Calculated properties

Cu at the symmetric [1-210] tilt grain boundary with (20-21) boundary plane in hcp Ru, one Ru atom replaced by solute per 0.72 nm² of GB, 1.3 Å from the boundary plane by DFT (r2SCAN) (remark: this method missed its lab check) → segregation energy relative to a substitutional site in bulk Ru (negative = favorable segregation) -0.45 eV